Formula; Symmetry; System; Functional; Remark; Result
perovskite-type SrTiO3/CaTiO3 superlattice with (111) interfaces; -; alternating layers 3 and 1 cation planes thick, no external stress, P1 structure, pseudocubic setting with a ≤ b ≤ c; PBEsol on r²SCAN+rVV10 geometries; not checked against measurements; "average BEC of Ti along a 6.90 e; ⟨Z*bb⟩ of Ti 6.89 e; average Born effective charge of Ti along the c axis 6.92 e; average BEC of O along a -3.14 e; ⟨Z*bb⟩ of O -3.14 e; average Born effective charge of O along the c axis -3.15 e"
a Si dangling bond (backed by two Si and one Ge) near the interface of HfO2/SiO2 on Si0.5Ge0.5(001) strained to Si; -; 0.6 Å into the Si0.5Ge0.5 from interface 4, the lower (001) face of Si0.5Ge0.5 against SiO2, total charge 0, reaction: Si• + H2 → Si-H + H; HISS; "one path at one site in one model; the released atom ends up bonded, not free; the products have a lower arrangement; the same calculation in HSE06 missed its lab check"; EFS relative to neutral DB + H2(g) 0.59 eV
clean Ru(0001) compared with amorphous TiO2 with an OH density of 4.1 nm⁻²; -; initial uptake of bis(cyclopentadienyl)ruthenium with no inhibitor, P_prec = 10 Pa; transition-state theory on r²SCAN+rVV10 (no better than guessing on published processes); "this method missed its lab check on sticking probabilities; first steps on ideal surfaces, not a film's selectivity; one patch of a glass that a learned potential made; this approach missed its lab check on selectivity; uptake on Ru(0001) may be too high"; "log10 of the uptake selectivity for Ru(0001) over TiO2 (ratio of rates) at 150 °C 12.3; log10 of the uptake selectivity for Ru(0001) over TiO2 (ratio of rates) at 250 °C 10.9; log10 of the uptake selectivity for Ru(0001) over TiO2 (ratio of rates) at 350 °C 9.9"
H-transfer step from adsorbed CH3C(N)NC(CH2)CH2O to the Cu(111) surface, CH3C(N)NC(CH2)CH2O* → CH3C(N)NC(CH2)CHO* + H*; -; -; optB88-vdW//rev-vdW-DF2; not checked against measurements; reaction energy relative to isolated adsorbed species, without coadsorbate interactions 0.48 eV
C; Fd-3m; K on C's site, charge +1, 2 unpaired electrons, no free-carrier scattering, 1e20 defects/cm³, 300 K, relaxation-time approximation; r²SCAN + T-matrix and Boltzmann transport; "this method missed its lab check on dopants that give free carriers; leaves out scattering by the defect's spin or reorientation"; "upper cutoff frequency for 50% of the cumulative phonon thermal conductivity 4.9 THz; phonon mean-free-path threshold below which 50% of heat conduction occurs 1600 nm"
gas-phase dissociative ionization e⁻ + Ir(Me-amd)(cod) → Ir(cod) + Me-amd⁺ (rearranged) + 2 e⁻; -; Me-amd: N,N'-dimethylacetamidinato, cod: 1,5-cyclooctadiene; PBE0-D3(BJ)//ωB97X-D3(BJ); not checked against measurements; Eth (thermochemical, 0 K) 12.92 eV
CCHCHCHCCHCHC on O/Rh(111) at an O precoverage of 6.0 atoms/nm²; -; surface cell area 1.01 nm²; optB88-vdW//rev-vdW-DF2; "the same calculation in rev-vdW-DF2 missed its lab check on clean surfaces; the layer rearranges into a higher form than its reference, and a lower one may exist"; "formation energy with CH4(g) and H2(g) as reference states 9.62 eV; E_ads − E_ads(clean surface), positive if weaker 1.95 eV"
the C54 TiSi2(001) / 3 atomic planes of Ta-terminated rock-salt TaN(111) / bcc Mo(110) junction; -; listed from the bottom up, matched at 6:14:16 surface cells, strained by up to 2.5%, each crystal's close-packed rows turned from the last one's by 18° then 0°, with a the shortest axis and c the longest; r²SCAN; "this method missed its lab check; an idealized interface"; "work of adhesion (between the lower TiSi2 and the TaN) 4.42 J/m²; Wad between the TaN and the upper Mo 5.87 J/m^2"